Simulation summary

Q: What does rev-vdW-DF2 give for hexagonal MoSeTe (P6̄m2, #187) (ε_biax = +2% in the (0001) plane, all other strains zero)?
A: The mean in-plane stress, positive in tension is 3.380 GPa.

Task: estimate the revPBE result for wurtzite ZnS (P63mc) (-2.4% biaxial strain in the (11-20) plane) (remark: doubtful).
Answer: mean in-plane stress, positive in tension -2.908 GPa

Task: estimate the DFT (PBEsol) result for tetragonal perovskite lead titanate (biaxial ε∥ = +2%, (001) plane) (remark: doubtful).
Answer: mean in-plane stress, positive in tension 3.831 GPa

Task: estimate the DFT (PBEsol) result for monoclinic InCu₂ScO₄ (C2/m, #12) (ε_biax = -2.25% in the (001) plane, all other strains zero).
Answer: mean in-plane stress, positive in tension -9.405 GPa

Task: estimate the DFT (PBE) result for Hf3NbO8 (P-4m2) (-1% biaxial strain in the (001) plane).
Answer: mean in-plane stress, positive in tension -5.727 GPa

Q: What does DFT (PBE) give for SiGe5N8 (Pm) (+2% biaxial strain in the (001) plane)?
A: The mean in-plane stress, positive in tension is 6.601 GPa.

Task: estimate the rev-vdW-DF2 result for trigonal MoWSeTe₃ (P3m1, #156) (biaxial ε∥ = +2.4%, (0001) plane).
Answer: mean in-plane stress, positive in tension 3.611 GPa

Q: What does DFT-LDA give for trigonal Ge₃N₄ (germanium nitride) (P31c, #159) (ε_biax = +4.5% in the (0001) plane, all other strains zero)?
A: The mean in-plane stress, positive in tension is 17.21 GPa.